Computed values

We ran r²SCAN with half a core hole on an O atom (neighbours Zn at 1.89 Å (which has 4 O), Zn at 1.91 Å (3 O), In at 2.07 Å (5 O); 2.46 Å from the defect) at an O vacancy (charge 0; the missing O was bonded to 1 In, 1 Ga and 1 Zn; nearest metals In at 1.4 Å, Ga at 1.6 Å, Zn at 2.3 Å, Zn at 2.8 Å and Zn at 3.0 Å) in amorphous InGaZnO4 (remark: such values missed their lab check; a learned potential made the glass) and found that its defect-induced shift of the same atom's O K-edge onset is 0.06 eV and its O K-edge XAS centroid shift vs. the same atom in the defect-free structure is -0.42 eV.